| compound | symmetry | system | functional | remark | off-stoichiometry residual resistivity coefficient per at.% V excess, for V atoms occupying 2b Al sites at low defect concentration [micro-ohm cm] |
|---|---|---|---|---|---|
| tetragonal Al3V (vanadium trialuminide) | #139 | D0_22 structure | r2SCAN + defect scattering theory | not checked against measurements; only the initial slope, as a whole at.% may add far less; it's magnetic in only some functionals | 86.7 |